Calculated properties

PBEsol run on Pd2Au2AgCu2 (space group C2/m) finished: volume per atom = 14.7 Å³ per atom
r2SCAN run on Al5As4Bi (space group I-4) finished: volume per atom = 24.4 Å³ per atom